Calculated properties

| Compound | Case | Method | Remark | Fermi energy relative to the Si VBM at which charge states 0 and -1 are equally stable [eV] |
|---|---|---|---|---|
| SiO2 on Si(001) under 1.5% biaxial tension | Si dangling bond (backed by three Si, a centre of the Pb family) near the interface, depth in Si = 0.9 Å, relative to interface 1 | HISS | one site in one model; the same calculation in HSE06 failed its lab check | 1.14 |